| crystal | system | functional | remark | result |
|---|---|---|---|---|
| bare tungsten(110) | reaction [S]* + Ta(NtBu)(NMe2)3 → NMe2* + [S]Ta(NtBu)(NMe2)2 (Ta(NtBu)(NMe2)3 = (tert-butylimido)tris(dimethylamido)tantalum) at a full inhibitor layer of butanethiol (bound by BuSH → C4H9* + S* + ½ H2; 2.7 per nm²), less one molecule per cell,, A = 1.48 nm², P = 10 Pa | transition-state theory on r2SCAN+rVV10 | not checked against measurements; with estimated vibrations | lg(r_net / s⁻¹) per site, competing pathways excluded, T = 150 °C -30.8; lg(r_net / s⁻¹) per site, competing pathways excluded, T = 250 °C -24.5; lg(r_net / s⁻¹) per site, competing pathways excluded, T = 350 °C -20.3 |
| bare molybdenum(110) | reaction PhCOOH → C7H5O2* + H* (by C-H scission; PhCOOH = benzoic acid), A = 1.12 nm², P = 10 Pa | transition-state theory on r2SCAN+rVV10 | this method missed its lab check on sticking probabilities; assumes that the H is carried off; with estimated vibrations | lg(r_net / s⁻¹) per site, competing pathways excluded, T = 150 °C 2.1; lg(r_net / s⁻¹) per site, competing pathways excluded, T = 250 °C 3.9; lg(r_net / s⁻¹) per site, competing pathways excluded, T = 350 °C 4.3; lg(r_net / s⁻¹) per site, competing pathways excluded, T = 450 °C 4.2 |